DFT results

Crystal, Case, Method, Remark, Thermochemical reaction threshold ΔE(0 K) [eV]
electron-impact dissociative attachment of GeClI2 gas forming GeClI and I⁻, -, ωB97M-V//ωB97X-D3(BJ), not checked against measurements, -2.10
electron-impact fragmentation of InH(OH) gas into the positive ion InH⁺ and the negative ion OH⁻, -, B2GP-PLYP-D3(BJ)//ωB97X-D3(BJ), not checked against measurements, 8.61
the gas-phase dissociative electron attachment e⁻ + SeH(OtBu) → SeH + OtBu⁻, -, CCSD(T)//ωB97X-D3(BJ), not checked against measurements, 0.38
the gas-phase dissociative electron attachment e⁻ + WF2Cl3 → WF2Cl2 + Cl⁻, -, ωB97M-V//ωB97X-D3(BJ), not checked against measurements, -0.31
gas-phase dissociative ionization e⁻ + CoCp(CO)(PH3) → CoCp(PH3)⁺ + CO + 2 e⁻, -, r²SCAN-D4//ωB97X-D3(BJ), not checked against measurements; the double hybrid and the other functionals disagree, 8.50
the gas-phase dissociative ionization e⁻ + WO2(OH)(OtBu) → WO2(OtBu)⁺ + OH + 2 e⁻, -, PBE0-D3(BJ)//ωB97X-D3(BJ), not checked against measurements, 13.43
electron attachment to an isolated Si(CF3)F2 molecule with dissociation into neutral SiF2 and the CF3⁻ anion, -, CCSD(T)//ωB97X-D3(BJ), not checked against measurements, -0.37
gas-phase dissociative electron attachment e⁻ + SiMe2(OSiMe3)2 → SiMe2(OSiMe3) + OSiMe3⁻, parent molecule: octamethyltrisiloxane, B2GP-PLYP-D3(BJ)//ωB97X-D3(BJ), not checked against measurements, 3.15
electron-impact dissociative attachment of SiCl2(OH2) gas forming SiCl(OH2) and Cl⁻, -, ωB97M-V//ωB97X-D3(BJ), not checked against measurements, 0.99
gas-phase dissociative electron attachment e⁻ + SiH3(nPr) → SiH2(nPr) + H⁻, -, r²SCAN-D4//ωB97X-D3(BJ), not checked against measurements, 3.05
gas-phase dissociative ionization e⁻ + BF3(py) → BF2(py)⁺ + F + 2 e⁻, py: pyridine, r²SCAN-D4//ωB97X-D3(BJ), not checked against measurements, 11.73
dissociative attachment process e + HfOBr → O + HfBr⁻ in the gas phase, -, ωB97M-V//ωB97X-D3(BJ), not checked against measurements, 6.81
gas-phase dissociative ionization e⁻ + SiCl3(NEt2) → SiCl2(NEt2) + Cl⁺ + 2 e⁻, -, r²SCAN-D4//ωB97X-D3(BJ), not checked against measurements, 17.63
"dissociative electron ionisation of an isolated NbFCl molecule into NbF⁺, atomic chlorine and 2 outgoing electrons", -, r²SCAN-D4//ωB97X-D3(BJ), not checked against measurements, 12.50
gas-phase dissociative ionization e⁻ + SiMe3(OEt) → SiMe2(OEt)⁺ + CH3 + 2 e⁻, -, B2GP-PLYP-D3(BJ)//ωB97X-D3(BJ), not checked against measurements, 9.72
electron-impact dissociative attachment of TiBr2 gas forming TiBr and Br⁻, -, B2GP-PLYP-D3(BJ)//ωB97X-D3(BJ), not checked against measurements, 1.20
"dissociative electron ionisation of an isolated AlCl2(NH2) molecule into AlCl(NH2)⁺, atomic chlorine and 2 outgoing electrons", -, PBE0-D3(BJ)//ωB97X-D3(BJ), not checked against measurements, 12.34
"dissociative electron ionisation of an isolated BCl3(NH3) molecule into BCl2(NH3)⁺, atomic chlorine and 2 outgoing electrons", -, ωB97M-V//ωB97X-D3(BJ), not checked against measurements, 10.53
dissociative attachment process e + Si2F6 → F + SiF3SiF2⁻ in the gas phase, parent molecule: hexafluorodisilane, r²SCAN-D4//ωB97X-D3(BJ), not checked against measurements, 4.34
dissociative ionization of gaseous AlCl2Br into AlClBr + Cl⁺ + 2 e⁻ by electron impact, -, CCSD(T)//ωB97X-D3(BJ), not checked against measurements, 17.83
the gas-phase dissociative ionization e⁻ + Al(SH)2 → Al(SH) + SH⁺ + 2 e⁻, -, CCSD(T)//ωB97X-D3(BJ), not checked against measurements, 12.59
gas-phase ion-pair formation e⁻ + ScH(OMe)2 → ScH(OMe)⁺ + OCH3⁻ + e⁻, -, B2GP-PLYP-D3(BJ)//ωB97X-D3(BJ), not checked against measurements, 9.73
the gas-phase dissociative electron attachment e⁻ + ZnMe(tBu) → Zn(tBu)⁻ + CH3, -, r²SCAN-D4//ωB97X-D3(BJ), not checked against measurements, 1.93
gas-phase ion-pair formation e⁻ + HiPr-fmd → (CH3)2CHNCHNH⁻ + iPr⁺ + e⁻, "parent molecule: N,N'-diisopropylformamidine", PBE0-D3(BJ)//ωB97X-D3(BJ), not checked against measurements, 8.87